When chlorine on the oxygen site adjacent to silicon on the zirconium site in monoclinic zirconium(IV) oxide (q = -1, 3-coordinate O site, point group C1) is calculated with r2SCAN, the mean Si–O distance (defect Si to 2 O neighbours) is 1.694 Å and the total magnetic moment (spin contribution) is 0 μ_B.